Computed values

With LDA, we obtain for AgCdIn (110) [Fmmm, no. 69] (4.7 Å film) (remark: doubtful) a density of states within about 0.2 eV of the Fermi level of 0.304 states/eV per atom.
With GGA-PBEsol, we obtain for In$_3$Al$_2$PAs$_4$ [Cm, no. 8] a calculated widest gap near the Fermi level of 0.427 eV and a calculated gap between filled and empty levels of 0.427 eV.
Calculations on CdZnO2 [P-4m2] with MACE-MPA-0 (machine-learned potential) yield a bulk modulus of 109 GPa.
Calculations on CoPtSi$_2$ (100) [Pmn2$_1$, no. 31] (8.6 Å film) with GGA-PBEsol yield a work function of 4.85 eV.
Calculations on ε-titanium monoxide (10-11) (7.1 Å film) with r²SCAN yield a calculated band gap of 0.00 eV.
With HSE06, we obtain for In$_4$AlGa$_3$O$_{12}$ [R3, no. 146] (remark: doubtful: it includes the strain energy of another functional's geometry) an energy of mixing from InAlO3 and InGaO3 in the R3c structure of 3.465 meV/atom.
Calculations on a neutral vacancy on the O sublattice (V$_{\mathrm{O}}$) (site 2 of 6) in ordered Hf$_{0.75}$Zr$_{0.25}$O$_2$ [Amm2, no. 38] (24-atom cell, from the pure elements) with RPBE (remark: doubtful: it includes the strain energy of another functional's geometry) yield a formation energy of 5.64 eV.
With PBE+D3(BJ), we obtain for neutral Se on the S site (Se$_{\mathrm{S}}$) in SnSSe [Imma, no. 74] (24-atom cell, from the pure elements) a formation energy of 0.26 eV.
With WC, we obtain for γ′-Ni$_3$Ga (111) (4.1 Å film) a density of states within about 0.2 eV of the Fermi level of 1.242 states/eV per atom, a spin polarisation near the Fermi level of -58.99 % and a largest spin moment on one atom of 0.406 μB.
Calculations on TiAu$_4$ (110) [I4/m, no. 87] (4.5 Å film) with EAM (force field) yield a surface energy of 1.15 J/m2.
Calculations on Sn$_2$Ge$_2$Te$_3$Se [Cm, no. 8] with GGA-PBE yield a formation energy of -0.25 eV/atom.
Calculations on InBP$_2$ (11-20) [P3m1, no. 156] (5.5 Å film) with GGA-PBEsol (remark: doubtful: it includes the strain energy of another functional's geometry) yield a surface energy of 0.36 J/m2.